Simulation summary

Compound; Functional; Re-I distance (new bond in the first product) [Å]; Re-I Mayer bond order (new bond in the first product); Hirshfeld charge on the Re in the first product [e]; Si-Cl distance (new bond in the second product) [Å]; Si-Cl Mayer bond order (new bond in the second product); Hirshfeld charge on the Si in the second product [e]
bimolecular gas-phase exchange ReCl5 + SiH2I2 → ReCl4I + SiH2ClI; ωB97X-D3(BJ); 2.51; 1.30; 0.39; 2.04; 1.18; 0.30